{"formula": "indium phosphide (InP)", "xc": "GGA-PBEsol", "In-P bond length (4 nearest P atoms) [Å]": 2.57, "harmonic indium–phosphorus stretch constant for the 4 closest phosphorus atoms [eV/Å²]": 5.6}